Calculated properties

crystal	symmetry	case	functional	result
MgAgZn2	I-4m2	(100) surface, 4.1 Å film	MGGAC	workfunction 3.81 eV
trigonal K2PbSnAs2	P3m1, #156	(11-20) surface, 10.5 Å thick film	BLYP	surface energy γ 0.28 J m⁻²
Sr2PtNSb	P4/mmm	Pb substituting for Sb, 1 in 6	optB88-vdW	density of states within about 0.4 eV of the Fermi energy 0.330 states/eV per atom
cubic Fe2CoGe	F-43m, #216	Mo dopant on a Ge site, sublattice concentration 1/8	PBEsol	energy of substitution 1.09 eV